DFT results

| compound | system | theory | remark | ground-state q_Bader(Al) [e] | Bader charge on Al in the core-hole state, including the charge of the hole [e] |
|---|---|---|---|---|---|
| bare α-Al2O3(0001) | surface Al atom (bonded to 5 O; 0.6 Å below the adsorbate-free surface's top heavy atom) beside reacted ZnEt2 (split into C2H5Zn (on O) and C2H5 (on Al)), coverage 0.73 per nm² | r2SCAN on r2SCAN+rVV10 geometries | other products may be lower | 2.48 | 2.90 |